formula  space group  case  functional  remark  formation energy [eV]
tavorite FeLiSO4F  -  neutral missing Li atom, 32-atom cell, chemical potentials of the pure elements  r2SCAN+rVV10  doubtful: it includes the strain energy of another functional's geometry  2.76
Ru6IrAg  P4/mmm  neutral Ir-on-Ag antisite, 32-atom cell, from the pure elements  r2SCAN+SOC  doubtful: it includes the strain energy of another functional's geometry  -2.39
SnBr2 (stannous bromide)  Pnma  neutral Br self-interstitial, supercell of 24 atoms, under tin-rich conditions  MACE-MPA-0 (machine-learned potential)  doubtful: it includes the strain energy of another functional's geometry  2.66
haydeeite (MgH6Cu3O6Cl2)  -  neutral interstitial Li, 36-atom cell, chemical potentials of the pure elements  N12  doubtful: it includes the strain energy of another functional's geometry  -1.96
CuAlTe2 (copper aluminum telluride)  -  neutral missing Te atom (site 1 of 2) in a sheet, 36-atom cell, chemical potentials of the pure elements  HSE06  doubtful: it includes the strain energy of another functional's geometry  1.76
Sn8InCu4Au3  P3m1  neutral missing Sn atom (site 4 of 8), 48-atom cell, chemical potentials of the pure elements  PET-OMAD-S (machine-learned potential)  -  1.60
Mo2W3Ta2  C2/m  neutral missing W atom (8-fold site), 28-atom cell, chemical potentials of the pure elements  r2SCAN  doubtful  4.08
ZnCoRhTa  I-4m2  neutral Co-on-Rh antisite defect, 32-atom cell, chemical potentials of the pure elements  PBEsol  -  0.65
Cd5S3Se2  C2  neutral Se-on-S antisite defect (site 1 of 2), 30-atom cell, chemical potentials of the pure elements  HSE06  doubtful: it includes the strain energy of another functional's geometry  0.07
Pd3Au4AgSn8  P-3m1  neutral Ag-on-Au antisite (next to 2 Pd and 6 Sn), 48-atom cell, from the pure elements  r2SCAN  -  0.50
SnNi7  Fm-3m  neutral Ni-on-Sn antisite defect, supercell of 32 atoms, under tin-rich conditions  r2SCAN+rVV10  -  0.38
BiLa6As3Te2  P-1  neutral missing As atom (site 1 of 2), 36-atom cell, chemical potentials of the pure elements  LDA  doubtful: it includes the strain energy of another functional's geometry  3.97
Ta3As  P1  neutral interstitial C, supercell of 32 atoms, under arsenic-rich conditions  r2SCAN  -  0.66
TaFe2Al  P4/mmm  neutral Ta-on-Al antisite, 32-atom cell, from the pure elements  r2SCAN  -  1.16
Sn3Ge9Si2  P1  neutral Si-on-Sn antisite defect (site 1 of 3), 28-atom cell, chemical potentials of the pure elements  r2SCAN  -  0.00
Y2MgS3  P-3m1  neutral Y self-interstitial, 24-atom cell, chemical potentials of the pure elements  r2SCAN  -  4.75
InSr3O  Pm-3m  neutral missing Sr atom, 40-atom cell, chemical potentials of the pure elements  HSE06  doubtful: it includes the strain energy of another functional's geometry  1.82
Bi2ZnO6  P-31m  neutral Bi self-interstitial, 27-atom cell, chemical potentials of the pure elements  SOGGA  doubtful: it includes the strain energy of another functional's geometry  -3.45
SnSi7C8  C2  neutral C self-interstitial, 48-atom cell, chemical potentials of the pure elements  HSE06  doubtful: it includes the strain energy of another functional's geometry  5.81
Al3In2PdY3  P31m  neutral interstitial B, 27-atom cell, chemical potentials of the pure elements  PBEsol  -  1.34
Zn2CdTe3  C2221  neutral Cd-on-Zn antisite defect (site 1 of 2), 24-atom cell, chemical potentials of the pure elements  MACE-MPA-0 (machine-learned potential)  -  0.10
Zr6GaAl  P-6m2  neutral Ga-on-Zr antisite (site 1 of 2), 48-atom cell, from the pure elements  r2SCAN+SOC  -  -0.27
RhRu2Ta  P4/mmm  neutral Rh-on-Ta antisite defect, 32-atom cell, chemical potentials of the pure elements  r2SCAN  -  2.05
Au3Ca4Sb  I4/mmm  neutral missing Au atom (14-fold site), 32-atom cell, chemical potentials of the pure elements  rev-vdW-DF2  doubtful: it includes the strain energy of another functional's geometry  1.13